DFT results

We ran HSE06 on the Ge–Zn complex (Ge_Si–Zn_Si) in diamond cubic elemental silicon in #227 (charge +1, spin 3/2, about C3v symmetry, nucleus: Si with 4 Si at 2.36 Å, 5.92 Å from the atom with the most spin, mean of 3 alike) (remark: the ground state is unsure; probably depends on the cell's size; sensitive to the k-mesh; the isotropic part lacks core polarization) and found that its ²⁹Si HFC Axx (principal value of smallest magnitude) is -1.16 MHz, its ²⁹Si principal hyperfine coupling constant (intermediate in magnitude) is -1.20 MHz and its largest-magnitude principal value of the ²⁹Si hyperfine tensor is -6.23 MHz. We ran HSE06 on the vacancy–vacancy complex (V_C–V_Si) in beta-carborundum (3C polytype, charge -1, spin 1/2, about Cs symmetry, nucleus: Si with 4 C at 1.83 to 1.91 Å, 1.83 Å from the atom with the most spin) (remark: the isotropic part lacks core polarization) and found that its ²⁹Si HFC Axx (principal value of smallest magnitude) is 28.9 MHz, its ²⁹Si principal hyperfine coupling constant (intermediate in magnitude) is 29.0 MHz and its largest-magnitude principal value of the ²⁹Si hyperfine tensor is 30.9 MHz. We ran HSE06 on a vacancy of O in α-quartz SiO2 in P3221 (charge +1, spin 1/2, about C1 symmetry, nucleus: Si with 4 O at 1.58 to 1.82 Å, part of the defect, 4.45 Å from the atom with the most spin) (remark: this charge is never the stable one; the isotropic part lacks core polarization) and found that its ²⁹Si HFC Axx (principal value of smallest magnitude) is 0.38 MHz, its ²⁹Si principal hyperfine coupling constant (intermediate in magnitude) is 0.39 MHz and its largest-magnitude principal value of the ²⁹Si hyperfine tensor is -0.44 MHz. When a Cr substitutional on Si (Cr_Si) in beta-trisilicon tetranitride (charge +1, spin 1/2, about Cs symmetry, nucleus: Si with 4 N at 1.72 to 1.76 Å, 3.04 Å from the atom with the most spin, mean of 3 alike) is calculated with HSE06 (remark: the isotropic part lacks core polarization), the ²⁹Si HFC Axx (principal value of smallest magnitude) is -19.2 MHz, the ²⁹Si principal hyperfine coupling constant (intermediate in magnitude) is -19.4 MHz and the largest-magnitude principal value of the ²⁹Si hyperfine tensor is -24.4 MHz. When the B–vacancy complex (B_Si–V_Si) in zinc-blende SiGe (an ordered alloy, charge 0, spin 1/2, about Cs symmetry, nucleus: Si with 4 Ge at 2.41 Å, 6.1 Å from the atom with the most spin) is calculated with HSE06 (remark: the isotropic part lacks core polarization), the ²⁹Si HFC Axx (principal value of smallest magnitude) is -7.95 MHz, the ²⁹Si principal hyperfine coupling constant (intermediate in magnitude) is -8.48 MHz and the largest-magnitude principal value of the ²⁹Si hyperfine tensor is -13.6 MHz.